Computed values

## Cu2 Ga1 In1 O4 in No. 12, neutral gallium vacancy, 32 atoms per supercell
r²SCAN results
remark: doubtful
net μ_spin per cell: 3 Bohr magnetons
largest single-site spin moment (m_max): 0.305 Bohr magnetons